{"compound": "monoclinic Ni2FeCa4C5", "space_group": "#12", "system": "-3% equibiaxial strain in (001)", "method": "GGA-PBEsol", "remark": "not the ground state; doubtful", "energy relative to the unstrained cell [meV/atom]": 9.965}
{"compound": "monoclinic BiLaO4", "space_group": "#15", "method": "r²SCAN", "mean electron effective mass [electron masses]": 0.42}
{"compound": "trigonal Cu2BiLaO4", "space_group": "#164", "system": "in the LaYCu2O4 lattice", "method": "GAM", "elastic constant C13 [GPa]": 94.66, "elastic constant C33 [GPa]": 213.9, "elastic constant C44 [GPa]": 5.62, "Poisson's ratio (Hill average)": 0.421}
{"compound": "monoclinic monocalcium aluminate (CaAl2O4)", "space_group": "#11", "method": "HSEsol", "calculated band gap [eV]": 6.8}
{"compound": "cubic Mg6NAsBi2", "space_group": "#225", "method": "ωB97X", "calculated smallest direct gap [eV]": 4.109}
{"compound": "delta-Al3Ni2", "space_group": "P-3m1", "system": "+4.5% shear strain between [1-100] and [11-20]", "method": "HSE", "density of states within about 0.2 eV of the Fermi level [states/eV per atom]": 0.205}
{"compound": "tetragonal Al4PtGe", "space_group": "#123", "method": "r²SCAN+SOC", "volume [Å³ per atom]": 18}
{"compound": "PbPdPt2O6", "space_group": "Cmmm", "method": "DFT-LDA", "formation energy [eV per atom]": -1.0}
{"compound": "trigonal HfMgN2", "space_group": "#156", "system": "-0.5% equibiaxial strain in (11-20)", "method": "HSE06+BSE", "binding energy of the lowest direct exciton [eV]": 0.454, "energy of the lowest bright exciton [eV]": 3.915, "refractive index at 589 nm with excitons": 2.739}
{"compound": "tetragonal GaIn2Zr3", "space_group": "#123", "system": "uniaxial [100] strain of -2.25%", "method": "HSE", "density of states within about 0.2 eV of the Fermi level [states/eV per atom]": 0.564, "energy relative to the unstrained cell [meV/atom]": 6.229, "uniaxial stress, positive in tension [GPa]": -4.135}
{"compound": "La2Lu2Ge2O", "space_group": "I4/mmm", "method": "SevenNet-0 (machine-learned potential)", "bulk modulus [GPa]": 75}
{"compound": "trigonal Al2CrNb3B2", "space_group": "#156", "method": "HSE", "volume [Å³ per atom]": 14}